compound & space group & system & method & azimuthally averaged tensile surface stress [N/m] \\
\hline
brownmillerite Sr2In2O5 & Ima2 & (010) surface, ending in half a plane of O over O & DFT-r2SCAN & 0.1 \\
BaSrTiSe₄(010) & P2₁/m, no. 11 & terminated by Se over BaSrTiSe₂ & r²SCAN+rVV10 & 0.0 \\
V2O5 & C2/m & (311) surface, ending in half a plane of O over V, half a plane of O and O & r²SCAN+rVV10 & 0.2 \\
YPtGa(100) & Pnma, no. 62 & terminated by Y over Ga & DFT-r2SCAN & 0.8 \\